Q: What does r²SCAN give for SrSnO₃ (strontium tin oxide) (P6₃/mmc) (remark: without LO-TO splitting)?
A: The highest zone-center phonon is 772 cm⁻¹.

Q: What does r²SCAN give for CaAl₂O₄ (calcium aluminum oxide) (P2₁) (remark: without LO-TO splitting)?
A: The highest zone-center phonon is 895 cm⁻¹.